Simulation summary

## an isolated pair of neutral Li and Tc atoms, lowest electronic state found, relative to the separate atoms
scalar-relativistic r2SCAN results
remark: not checked against measurements; r2SCAN's free Tc atom has a configuration that isn't the lowest in CCSD(T)
interaction energy at a separation of 1.2 Å: 9.807 eV
interaction energy at a separation of 1.3 Å: 6.466 eV
interaction energy at a separation of 1.4 Å: 4.307 eV
interaction energy at a separation of 1.5 Å: 2.732 eV
interaction energy at a separation of 1.6 Å: 1.714 eV
interaction energy at a separation of 1.8 Å: 0.606 eV

## amorphous Al2O3 with 7.2 OH per nm², reaction O-H* + HfCl4 → O-HfCl3* + HCl at a full inhibitor layer of acetic acid (bound by AcOH + OH* → C2H3O2* + H2O; 5.4 per nm²), less one molecule per cell,, 1.11 nm² cell
r2SCAN+rVV10 results
remark: one patch of a glass that a learned potential made; the reference layer relaxed to a lower form; the slab has a lower form
transition-state H–Cl distance (reacting atoms): 1.42 angstrom
transition-state Hf–O distance (reacting atoms): 2.16 angstrom
transition-state O–H distance (reacting atoms): 1.52 angstrom
transition-state Hf–Cl distance (reacting atoms): 2.58 angstrom

## diamond (carbon), vacancy neighboring a vacancy (V(C)–V(C)), charge +1, spin 1/2, about Cs symmetry, nucleus: C with 3 C at 1.49 to 1.50 Å, 3.07 Å from the atom with the most spin, mean of 2 alike
PBEsol on HSE06 geometries results
remark: may be spin-contaminated
isotropic ¹³C hyperfine coupling constant: 81.3 MHz
¹³C anisotropic hyperfine parameter b (A∥ = a + 2b): 22.7 MHz
spin-up minus spin-down electron count in the atom's Voronoi cell: 0.216 electrons

## nickelphosphide (trinickel phosphide)
r2SCAN+rVV10//rev-vdW-DF2 results
remark: not checked against measurements
heat of formation at 298 K from solid nickel and black phosphorus, with harmonic phonons: -0.445 eV per atom

## silanol-terminated SiO2 (α-cristobalite, (101) face) with 4.9 single ≡Si–OH sites per nm², Cl atom (in CH3Cl2HfO; bonded to Hf; Cl-Hf 2.34 Å) of the adsorbed product of the step O-HfCl3* + MeOH → O-HfCl2(OMe)* + HCl (earlier: HfCl4 binds at O-H and loses Cl as HCl), adsorbed at a surface density of 0.61 × 10¹⁴ per cm²
r2SCAN on r2SCAN+rVV10 geometries results
remark: the product may have lower forms
initial-state Bader charge of Cl (no core hole): -0.63 e
Bader charge of Cl with the core hole (hole charge included): 0.10 e
Bader electrons gained by the adsorbate upon core-hole creation (overestimates the charge transfer): 0.14

## bare Mo(110), ordered monolayer of the phosphonic acid C6H7O3P (R-PO(OH)2 → RPO3H* + ½ H2, R = phenyl), 4.77 molecules per nm², 2 per cell
optB88-vdW on rev-vdW-DF2 geometries results
remark: not checked against measurements; noisy by about 0.05 eV
work function Φ of the uncoated substrate: 4.85 eV

## amorphous In-Ga-Zn oxide (In:Ga:Zn = 2:2:1), In atom (bonded to 5 O; 3.07 Å from the defect) at interstitial H (charge -1; as H on metal; nearest metals Ga at 1.8 Å, In at 1.9 Å, Ga at 2.8 Å, In at 3.1 Å and In at 3.3 Å)
DFT (r2SCAN) results
remark: such values missed their lab check, which had only other elements; a learned potential made the glass; usually not the lowest form at this charge
C_Q (e²qQ/h) of ¹¹⁵In: -202 MHz
ηQ: 0.78

## substitutional nitrogen impurity (N_O) in an amorphous oxide of In and Zn in the atomic ratio 1:2, on a fourfold-coordinated O site with Zn (2.02, 2.04 Å) and In (2.09, 2.16 Å) neighbors in the defect-free host
hybrid DFT (HSE06) results
remark: a learned potential made the glass; not checked against measurements, and a related check on crystals missed; the RPA puts such levels lower in energy; one site in one model
(+/-) charge transition level below the CBM: 0.43 eV

## slab model of the orthorhombic Pca21 ZrO2 (001) surface (free-standing, 6 cation layers), pristine surfaces, polar along [001], lateral lattice parameters relaxed, initial cell areas, faces identified by the initial polarization
r2SCAN+rVV10 results
remark: not checked against measurements; the film left that phase as it relaxed, and what it became depends on the search; the k-mesh can miss a band edge
IE (positive polar face): 8.27 eV
ionization potential (IP) of the negative polar face: 8.26 eV
electron affinity (EA) on the face with positive polarisation charge: 3.66 eV
Eea (negatively polarised face): 3.65 eV
computed Eg (counting any surface states): 4.61 eV

## Ru(0001), with a quarter layer of O in hcp hollows (2×2), N atom (bonded to H and 2 C, and to Ru of the surface) of intact adsorbed HNMe2, coverage 0.99 per nm²
RPBE ΔSCF on r2SCAN+rVV10 geometries results
remark: its lab check passed, but had no case like this
binding energy Eb of the nitrogen 1s level with respect to the Fermi energy after calibration to one experimental line: 399.79 eV

## Mn at the Σ7(321)[-111] symmetric tilt GB in fcc Ir, replacing Ir, 3.62 solute atoms per nm²
DFT-PBEsol results
magnetic moment of the Mn solute: 2.76 Bohr magnetons

## monoclinic hafnium oxide (space group P21/c), N-for-O substitution neighboring a vacancy on the O sublattice (N(O)–V(O)), charge state -1, at the O site coordinated by 4 Hf at 2.14–2.25 Å
DFT (r2SCAN) results
Bader atomic charge at a single O site (distance to defect centre: 3.1 Å): -1.35 e
Bader atomic charge at a single Hf site (distance to defect centre: 3.2 Å): 2.62 e
Bader atomic charge at a single O site (distance to defect centre: 3.3 Å): -1.31 e
Bader atomic charge at a single Hf site (distance to defect centre: 3.3 Å): 2.46 e
Bader atomic charge at a single O site (distance to defect centre: 3.9 Å): -1.37 e
Bader atomic charge at a single O site (distance to defect centre: 4.0 Å): -1.36 e

## 2nd Si-N scission intermediate (Si nitride model cluster: Si(NH2)3-NHSiH3, etchant: NH3, solvent: water), 3 further explicit waters, etchant at 1 mol/L, associative path; at this point: adduct
B3LYP-D4/C-PCM results
distance between the central Si and the leaving N: 1.940 angstrom

## GaP (space group F-43m), P vacancy at the intrinsic stacking fault on (111), charge +1
r2SCAN (VASP) results
remark: not checked against measurements; a lower structure may be missing; uncertain by about 0.005 eV from the potential step across the fault
dopant segregation energy at the site closest to the fault plane, taken from the side of the polar fault with the lower dopant energy, negative values meaning segregation is favored: -0.077 eV

## Al(CH3CH(CH2)CH3)2Cp adsorbed on Al/Sc-terminated Al3Sc(111)
detailed balance with unit sticking on r2SCAN+rVV10//rev-vdW-DF2 results
remark: the same calculation in rev-vdW-DF2 missed its lab check on binding energies
log10(kd/s⁻¹) for desorption at 200 °C: 2.8
log10(kd/s⁻¹) for desorption at 300 °C: 5.7
log10(kd/s⁻¹) for desorption at 400 °C: 7.7

## IGZO (InGaZnO4) (space group P2/m), Hf-for-In substitution neighboring a vacancy on the Ga sublattice (Hf(In)–V(Ga)), Ga and Zn ordered in rows, charge -1, spin 1/2, on the In site with 6 O at a mean 2.19 Å, about C1 symmetry, nucleus: Zn with 4 O at 1.95 to 2.00 Å, 1.96 Å from the atom with the most spin, the higher in isotropic coupling's size of 2 such
r2SCAN on HSE06 geometries results
spin-up minus spin-down electron count in the atom's Voronoi cell: 0.017 electrons